According to rev-vdW-DF2, BiGeSb3Te7 (space group P3m1, No. 156) has a cell length a of 4.322 Å and a cell length c of 23.72 Å.
At the DFT (PBEsol) level, C2Hf5N4Nb (space group P-3m1, No. 164) shows a cell length a of 3.188 Å and a cell length c of 15.57 Å.